Crystal & Symmetry & Theory & Remark & ΔE$_{mix}$ vs. P63/mmc Si and P63/mmc Ge [meV/atom] \\
\hline
SiGe & Cmc21 & r²SCAN & doubtful & 14.69 \\
ordered Si$_{0.25}$Ge$_{0.75}$ & P3m1 & rev-vdW-DF2 & - & 27.55 \\